According to HSE06 hybrid DFT, an O vacancy near the interface of amorphous HfO2 on amorphous InGaZnO4 (0.1 Å into the amorphous InGaZnO4 from interface 2, at a site bonded to 2 Hf + 1 In + 1 Zn, Fermi level at the VBM of amorphous InGaZnO4, against O2 molecules) (remark: one site in one model; not checked against measurements) has a formation energy (charge 0) of 5.18 eV.
At the ωB97M-V//ωB97X-D3(BJ) level, the gas-phase dissociation SiMe2(CF3)⁺ → SiMe(CF3) + CH3⁺ (remark: not checked against measurements) shows a dissociation energy at 0 K of 5.21 eV.
At the r2SCAN+rVV10 level, the reaction Si-H* + SiCl4 → Si-SiCl3* + HCl (ligand exchange on a hydrogen-ended surface) on Si(111) with all top-layer Si atoms singly H-terminated (calculated in a cell of 1.15 square nanometers) (remark: not checked against measurements) shows an adsorption energy before reaction (negative if bound) of -0.27 eV, a reaction energy (from the separated reactants to the separated products) of 0.56 eV, a reaction energy (from the separated reactants to the separated products, at the best site found) of 0.50 eV, a reaction energy (from the separated reactants to the adsorbed products, before desorption) of 0.36 eV and a desorption energy of the gaseous product of 0.20 eV.
At the HSE06+rVV10 on r2SCAN+rVV10 geometries level, one Ta atom on free-standing monolayer 1T-PtSe2 with one Se vacancy in the upper face (where it lands from above, in a periodic sheet of 47 atoms) shows a highest filled level relative to the vacuum (on the atom's side) of -5.79 eV and a lowest empty level relative to the vacuum (on the atom's side) of -4.12 eV.
At the HSE06 hybrid DFT level, an O vacancy in amorphous In-Ga-Zn oxide (In:Ga:Zn = 1:1:4) (mean over samples, Fermi level at the conduction band minimum, against ½O2) (remark: a learned potential made the glass; not checked against measurements) shows a formation energy at the most stable site (charge +2) of 2.22 eV and a formation energy at the most stable site (charge 0) of 2.51 eV.
At the r2SCAN+rVV10 level, a free-standing (0001)-cut membrane of corundum-structured Al2O3 (R-3c) comprising 7 cationic layers (orientation given for a 4.8 × 4.8 × 13.0 Å bulk cell, 2×2 slab cell, adsorbate-free) (remark: not checked against measurements) shows a mean bond length of O bound to 3 cations (at the surface) of 1.79 Å and a mean Bader charge of O bound to 3 cations (at the surface) of -1.65 e.
At the RPBE on r2SCAN geometries level, Ga on Nb's site at the top of the slip by 1/2[1-11] on (110) in Nb (space group Im-3m) (remark: not checked against measurements) shows a segregation energy (on the site nearest the fault plane, negative if bound) of -0.047 eV.
At the LAK on r2SCAN geometries level, an O atom (bonded to 2 In and 1 Ga at 1.83 to 2.31 Å) in amorphous In-Ga-Zn-O (In:Ga:Zn = 1:3:6) (defect-free, melt-quenched sample 2) (remark: such values missed their lab check; a learned potential made the glass) shows a quadrupole coupling C_Q of ¹⁷O of 4.15 MHz.